Calculated properties

formula; space group; system; theory; remark; result
MoSi2; I4/mmm, No. 139; freestanding 0.68 nm thick membrane with (110) surface orientation, made, thickness: 3 atomic layers, adsorbate: F (ordered, top side only), coverage: 5.6 atoms/nm²; r²SCAN; -; "relaxed interlayer spacing (layers 1 and 2 from the top) 2.287 Å; relaxed interlayer spacing (layers 2 and 3 from the top) 2.215 Å"
Ir; Fm-3m, No. 225; freestanding 1.09 nm thick membrane with (110) surface orientation, made, thickness: 8 atomic layers, adsorbate: O (ordered, top side only), coverage: 9.5 atoms/nm²; r²SCAN; -; "relaxed interlayer spacing (layers 1 and 2 from the top) 1.356 Å; relaxed interlayer spacing (layers 2 and 3 from the top) 1.315 Å; relaxed interlayer spacing (layers 3 and 4 from the top) 1.427 Å"
Au; Fm-3m, No. 225; freestanding 0.71 nm thick membrane with (111) surface orientation, made, number of atomic layers N = 3; r²SCAN; -; "relaxed interlayer spacing (layers 1 and 2 from the top) 2.399 Å; relaxed interlayer spacing (layers 2 and 3 from the top) 2.399 Å"
AlRu; Pm-3m, No. 221; freestanding 0.63 nm thick membrane with (110) surface orientation, made, thickness: 3 atomic layers, adsorbate: H (ordered, top side only), coverage: 7.9 atoms/nm²; r²SCAN; magnetic here, unlike the bulk, perhaps spuriously; "relaxed interlayer spacing (layers 1 and 2 from the top) 2.107 Å; relaxed interlayer spacing (layers 2 and 3 from the top) 2.081 Å"